{"compound": "HfO2(001) (monoclinic, clean surface)", "system": "C atom (bonded to 2 H, C and Zn, and to Hf of the surface) of intact adsorbed ZnEt2, at a coverage of 0.95/nm²", "method": "HSE06 ΔSCF on r2SCAN+rVV10 geometries", "remark": "not checked against measurements; the surface is metastable, as it has a lower form", "core-level C 1s binding-energy shift (relative to C bonded to 2 H, C and Zn in gaseous ZnEt2) [eV]": -0.06}
{"compound": "clean (110) surface of molybdenum", "system": "C atom (bonded to H, C and 2 Co, and to 3 Mo of the surface) of intact adsorbed dicobalt hexacarbonyl tert-butylacetylene, at a coverage of 0.65/nm²", "method": "PBEsol ΔSCF on r2SCAN+rVV10 geometries", "remark": "not checked against measurements; partly dissociated, with a bond stretched by over 18%", "core-level C 1s binding-energy shift (relative to C bonded to H, C and 2 Co in gaseous CCTBA, after adding the adsorbate-free surface's work function) [eV]": -1.10}